{"formula": "LaCe2SnO", "sg": "P4/mmm", "xc": "SevenNet-0 (machine-learned potential)", "G_VRH [GPa]": 21.00, "isotropic Young's modulus in the Voigt–Reuss–Hill (VRH) scheme [GPa]": 57.17, "elastic modulus C11 [GPa]": 122.8, "elastic modulus C12 [GPa]": 44.58, "elastic modulus C13 [GPa]": 45.45, "elastic modulus C33 [GPa]": 102.7}
{"formula": "Ca3ZnO", "sg": "Pm-3m", "xc": "LDA", "remark": "doubtful", "G_VRH [GPa]": 34.49, "isotropic Young's modulus in the Voigt–Reuss–Hill (VRH) scheme [GPa]": 85.03, "elastic modulus C11 [GPa]": 87.88, "elastic modulus C12 [GPa]": 35.57, "Poisson's ratio (Hill)": 0.233, "polycrystalline P-wave velocity [km s⁻¹]": 5.582}
{"formula": "HfIr7", "sg": "Fm-3m", "xc": "PET-OMat-S (machine-learned potential)", "G_VRH [GPa]": 184.9, "isotropic Young's modulus in the Voigt–Reuss–Hill (VRH) scheme [GPa]": 459.8, "elastic modulus C11 [GPa]": 479.8, "elastic modulus C12 [GPa]": 207.9, "elastic modulus C44 [GPa]": 227.2, "Poisson's ratio (Hill)": 0.243}
{"formula": "Zn2Ti2SnO8", "sg": "#12", "xc": "PBEsol", "G_VRH [GPa]": 43.76, "isotropic Young's modulus in the Voigt–Reuss–Hill (VRH) scheme [GPa]": 119.0, "Poisson's ratio (Hill)": 0.360, "polycrystalline P-wave velocity [km s⁻¹]": 6.177, "speed of sound (shear waves, polycrystal) [km s⁻¹]": 2.892}
{"formula": "MgCd5S3Te3", "sg": "#156", "xc": "MACE-MPA-0 (machine-learned potential)", "G_VRH [GPa]": 13.71, "isotropic Young's modulus in the Voigt–Reuss–Hill (VRH) scheme [GPa]": 36.89, "elastic modulus C11 [GPa]": 58.28, "elastic modulus C12 [GPa]": 31.95, "elastic modulus C13 [GPa]": 27.84, "elastic modulus C33 [GPa]": 66.67}
{"formula": "Hg2SiTe4", "sg": "#121", "xc": "MACE-MPA-0 (machine-learned potential)", "G_VRH [GPa]": 11.47, "isotropic Young's modulus in the Voigt–Reuss–Hill (VRH) scheme [GPa]": 27.65, "elastic modulus C11 [GPa]": 24.78, "elastic modulus C12 [GPa]": 5.97, "elastic modulus C13 [GPa]": 13.17, "elastic modulus C33 [GPa]": 30.91}
{"formula": "RbCaLuF6", "sg": "P-6", "xc": "PBEsol", "G_VRH [GPa]": 35.88, "isotropic Young's modulus in the Voigt–Reuss–Hill (VRH) scheme [GPa]": 93.50, "Poisson's ratio (Hill)": 0.303, "polycrystalline P-wave velocity [km s⁻¹]": 4.719, "speed of sound (shear waves, polycrystal) [km s⁻¹]": 2.508}
{"formula": "RhRu5", "sg": "#65", "xc": "PET-OMat-S (machine-learned potential)", "G_VRH [GPa]": 174.5, "isotropic Young's modulus in the Voigt–Reuss–Hill (VRH) scheme [GPa]": 435.0, "Poisson's ratio (Hill)": 0.246, "polycrystalline P-wave velocity [km s⁻¹]": 6.528, "speed of sound (shear waves, polycrystal) [km s⁻¹]": 3.788, "Debye temperature from elastic wave velocities [K]": 521.2}
{"formula": "HfRh2P2", "sg": "#164", "xc": "PET-OMat-S (machine-learned potential)", "G_VRH [GPa]": 64.01, "isotropic Young's modulus in the Voigt–Reuss–Hill (VRH) scheme [GPa]": 171.5, "elastic modulus C11 [GPa]": 250.0, "elastic modulus C12 [GPa]": 144.8, "elastic modulus C13 [GPa]": 140.6, "elastic modulus C33 [GPa]": 254.1}
{"formula": "Ti3Ta2N4", "sg": "C2/m", "case": "at 4 GPa", "xc": "PET-OMAD-S (machine-learned potential)", "G_VRH [GPa]": 133.8, "isotropic Young's modulus in the Voigt–Reuss–Hill (VRH) scheme [GPa]": 346.5, "Poisson's ratio (Hill)": 0.294, "polycrystalline P-wave velocity [km s⁻¹]": 6.796, "speed of sound (shear waves, polycrystal) [km s⁻¹]": 3.668, "Debye temperature from elastic wave velocities [K]": 558.1}
{"formula": "Cd2ZnSe2Te", "sg": "#119", "xc": "Stillinger-Weber (force field)", "G_VRH [GPa]": 23.90, "isotropic Young's modulus in the Voigt–Reuss–Hill (VRH) scheme [GPa]": 62.14, "elastic modulus C11 [GPa]": 85.57, "elastic modulus C12 [GPa]": 30.55, "elastic modulus C13 [GPa]": 39.06, "elastic modulus C33 [GPa]": 77.86}
{"formula": "YFeC2", "sg": "#129", "xc": "PBEsol", "G_VRH [GPa]": 92.34, "isotropic Young's modulus in the Voigt–Reuss–Hill (VRH) scheme [GPa]": 239.5, "elastic modulus C11 [GPa]": 308.2, "elastic modulus C12 [GPa]": 153.9, "elastic modulus C13 [GPa]": 123.4, "elastic modulus C33 [GPa]": 350.0}
{"formula": "Pt4NiCd", "sg": "P4/mmm", "xc": "MACE-MPA-0 (machine-learned potential)", "G_VRH [GPa]": 66.71, "isotropic Young's modulus in the Voigt–Reuss–Hill (VRH) scheme [GPa]": 180.2, "elastic modulus C11 [GPa]": 302.9, "elastic modulus C12 [GPa]": 119.6, "elastic modulus C13 [GPa]": 174.3, "elastic modulus C33 [GPa]": 267.7}
{"formula": "KSbF6", "sg": "#225", "xc": "SevenNet-0 (machine-learned potential)", "G_VRH [GPa]": 1.18, "isotropic Young's modulus in the Voigt–Reuss–Hill (VRH) scheme [GPa]": 3.37, "elastic modulus C11 [GPa]": 11.54, "elastic modulus C12 [GPa]": 5.40, "elastic modulus C44 [GPa]": 0.55, "Poisson's ratio (Hill)": 0.424}
{"formula": "Ti4B3C", "sg": "#221", "xc": "PET-OMAD-S (machine-learned potential)", "G_VRH [GPa]": 88.92, "isotropic Young's modulus in the Voigt–Reuss–Hill (VRH) scheme [GPa]": 231.6, "elastic modulus C11 [GPa]": 426.4, "elastic modulus C12 [GPa]": 79.65, "elastic modulus C44 [GPa]": 54.90, "Poisson's ratio (Hill)": 0.302}
{"formula": "Cu2SnS2Se", "sg": "#36", "xc": "PBEsol", "G_VRH [GPa]": 25.45, "isotropic Young's modulus in the Voigt–Reuss–Hill (VRH) scheme [GPa]": 68.42, "Poisson's ratio (Hill)": 0.344, "polycrystalline P-wave velocity [km s⁻¹]": 4.533, "speed of sound (shear waves, polycrystal) [km s⁻¹]": 2.210, "Debye temperature from elastic wave velocities [K]": 269.4}
{"formula": "BaYbCu2Se2F2", "sg": "#99", "xc": "SevenNet-l3i5 (machine-learned potential)", "G_VRH [GPa]": 22.62, "isotropic Young's modulus in the Voigt–Reuss–Hill (VRH) scheme [GPa]": 59.79, "elastic modulus C11 [GPa]": 103.0, "elastic modulus C12 [GPa]": 25.86, "elastic modulus C13 [GPa]": 41.41, "elastic modulus C33 [GPa]": 79.63}
{"formula": "SiSe2", "sg": "#164", "case": "in the unit cell of SiS2", "xc": "optB88-vdW", "G_VRH [GPa]": 45.76, "isotropic Young's modulus in the Voigt–Reuss–Hill (VRH) scheme [GPa]": 119.0, "elastic modulus C11 [GPa]": 251.3, "elastic modulus C12 [GPa]": 85.63, "elastic modulus C13 [GPa]": 43.56, "elastic modulus C33 [GPa]": 120.0}
{"formula": "VNi7", "sg": "#187", "xc": "MACE-MPA-0 (machine-learned potential)", "G_VRH [GPa]": 87.00, "isotropic Young's modulus in the Voigt–Reuss–Hill (VRH) scheme [GPa]": 229.6, "elastic modulus C11 [GPa]": 340.4, "elastic modulus C12 [GPa]": 165.0, "elastic modulus C13 [GPa]": 129.2, "elastic modulus C33 [GPa]": 383.5}
{"formula": "Na2Al2SeS3", "sg": "#5", "xc": "PBEsol", "G_VRH [GPa]": 10.55, "isotropic Young's modulus in the Voigt–Reuss–Hill (VRH) scheme [GPa]": 28.71, "Poisson's ratio (Hill)": 0.360, "polycrystalline P-wave velocity [km s⁻¹]": 4.415, "speed of sound (shear waves, polycrystal) [km s⁻¹]": 2.064}
{"formula": "MoFeIrPb", "sg": "#160", "xc": "PET-OMat-S (machine-learned potential)", "G_VRH [GPa]": 52.12, "isotropic Young's modulus in the Voigt–Reuss–Hill (VRH) scheme [GPa]": 142.0, "elastic modulus C11 [GPa]": 256.3, "elastic modulus C12 [GPa]": 136.2, "elastic modulus C13 [GPa]": 121.0, "elastic modulus C33 [GPa]": 273.5}
{"formula": "HfW2CrN2", "sg": "#99", "xc": "MACE-MPA-0 (machine-learned potential)", "G_VRH [GPa]": 103.9, "isotropic Young's modulus in the Voigt–Reuss–Hill (VRH) scheme [GPa]": 278.1, "elastic modulus C11 [GPa]": 438.7, "elastic modulus C12 [GPa]": 278.2, "elastic modulus C13 [GPa]": 191.8, "elastic modulus C33 [GPa]": 395.4}
{"formula": "Cd5OTe4", "sg": "#119", "xc": "MACE-MPA-0 (machine-learned potential)", "G_VRH [GPa]": 12.78, "isotropic Young's modulus in the Voigt–Reuss–Hill (VRH) scheme [GPa]": 34.66, "elastic modulus C11 [GPa]": 64.43, "elastic modulus C12 [GPa]": 27.09, "elastic modulus C13 [GPa]": 33.09, "elastic modulus C33 [GPa]": 48.74}
{"formula": "SrFeHgGa2", "sg": "P4/mmm", "xc": "SevenNet-0 (machine-learned potential)", "remark": "not the ground state", "G_VRH [GPa]": 18.40, "isotropic Young's modulus in the Voigt–Reuss–Hill (VRH) scheme [GPa]": 49.82, "elastic modulus C11 [GPa]": 122.3, "elastic modulus C12 [GPa]": 35.64, "elastic modulus C13 [GPa]": 19.20, "elastic modulus C33 [GPa]": 120.0}
{"formula": "Fe5Pt6Ni", "sg": "Cmmm", "xc": "EAM (force field)", "G_VRH [GPa]": 56.03, "isotropic Young's modulus in the Voigt–Reuss–Hill (VRH) scheme [GPa]": 154.5, "Poisson's ratio (Hill)": 0.379, "polycrystalline P-wave velocity [km s⁻¹]": 4.195, "speed of sound (shear waves, polycrystal) [km s⁻¹]": 1.854, "Debye temperature from elastic wave velocities [K]": 266.3}
{"formula": "Mg2Hg4SSe5", "sg": "#156", "xc": "PET-MAD-S 1.6+D3(BJ) (machine-learned potential)", "G_VRH [GPa]": 14.63, "isotropic Young's modulus in the Voigt–Reuss–Hill (VRH) scheme [GPa]": 39.98, "elastic modulus C11 [GPa]": 69.40, "elastic modulus C12 [GPa]": 42.30, "elastic modulus C13 [GPa]": 36.03, "elastic modulus C33 [GPa]": 82.17}
{"formula": "SnSi3O8", "sg": "C2", "xc": "rigid-ion Morse (force field)", "G_VRH [GPa]": 21.66, "isotropic Young's modulus in the Voigt–Reuss–Hill (VRH) scheme [GPa]": 37.65, "Poisson's ratio (Hill)": -0.131, "polycrystalline P-wave velocity [km s⁻¹]": 3.539, "speed of sound (shear waves, polycrystal) [km s⁻¹]": 2.643, "Debye temperature from elastic wave velocities [K]": 344.7}
{"formula": "Rb2Na2AuBr2Cl", "sg": "P2/m", "xc": "PET-OMat-S (machine-learned potential)", "G_VRH [GPa]": 7.45, "isotropic Young's modulus in the Voigt–Reuss–Hill (VRH) scheme [GPa]": 18.86, "Poisson's ratio (Hill)": 0.266, "polycrystalline P-wave velocity [km s⁻¹]": 2.561, "speed of sound (shear waves, polycrystal) [km s⁻¹]": 1.447, "Debye temperature from elastic wave velocities [K]": 145.7}
{"formula": "rock-salt SrO", "xc": "r²SCAN", "G_VRH [GPa]": 59.96, "isotropic Young's modulus in the Voigt–Reuss–Hill (VRH) scheme [GPa]": 148.2, "elastic modulus C11 [GPa]": 185.1, "elastic modulus C44 [GPa]": 54.83, "speed of sound (shear waves, polycrystal) [km s⁻¹]": 3.469, "experimental value": "shear modulus 59 GPa (rocksalt), Young's modulus 143 GPa (cubic, polycrystal, 293 K), C11 160.1 GPa (cubic, single crystal, 300 K), C44 59 GPa (cubic, single crystal, 300 K), transverse speed of sound 3.423 km/s (rock salt, single crystal, 298 K, Hill average from single-crystal constants, ultrasonic pulse)"}
{"formula": "VMnCo6", "sg": "#187", "xc": "PET-OMat-S (machine-learned potential)", "G_VRH [GPa]": 125.9, "isotropic Young's modulus in the Voigt–Reuss–Hill (VRH) scheme [GPa]": 301.9, "elastic modulus C11 [GPa]": 361.1, "elastic modulus C12 [GPa]": 99.32, "elastic modulus C13 [GPa]": 52.85, "elastic modulus C33 [GPa]": 375.4}
{"formula": "WPd8", "sg": "#139", "xc": "MACE-MPA-0 (machine-learned potential)", "G_VRH [GPa]": 68.29, "isotropic Young's modulus in the Voigt–Reuss–Hill (VRH) scheme [GPa]": 181.9, "elastic modulus C11 [GPa]": 287.3, "elastic modulus C12 [GPa]": 96.77, "elastic modulus C13 [GPa]": 155.6, "elastic modulus C33 [GPa]": 236.4}
{"formula": "ZrPd5Zn", "sg": "#123", "xc": "MACE-MPA-0 (machine-learned potential)", "G_VRH [GPa]": 49.40, "isotropic Young's modulus in the Voigt–Reuss–Hill (VRH) scheme [GPa]": 132.3, "elastic modulus C11 [GPa]": 199.8, "elastic modulus C12 [GPa]": 115.5, "elastic modulus C13 [GPa]": 113.0, "elastic modulus C33 [GPa]": 158.8}